Compound & Space group & Case & Method & Work function [eV] \\
\hline
MnFe2 & Cmcm & (130) surface & r2SCAN & 4.17 \\
dihafnium silicide & Pnma & (013) surface & r2SCAN & 3.73 \\
Ti1 U1 & Pmma & (014) surface & PBEsol & 3.86 \\
Cr1 Ni1 Si4 Sm2 & Pmmn & (013) surface & r2SCAN & 4.37 \\
B1 Ni1 Ta1 & Cmcm & (010) surface, non-spin-polarized & r2SCAN & 5.06 \\
Lu1 Ru4 Sn2 Ta1 & I41/amd & (102) surface & r2SCAN & 4.21 \\
Ti3N2 & R-3c & (11-20) surface & r2SCAN & 3.36 \\
Fe7 Mo2 Ti4 & R-3m & (01-18) surface & r2SCAN & 3.72 \\
Co2 Mn1 P1 & Fm-3m & (111) surface & r2SCAN & 4.64 \\
Fe6 Mo1 Ti2 & P-3m1 & (01-13) surface & r2SCAN & 4.60 \\
Ga2 Ge2 Te1 & I41/amd & (112) surface & r2SCAN & 4.71 \\
CoTe2 & Pa-3 & (211) surface & r²SCAN+rVV10 & 4.80 \\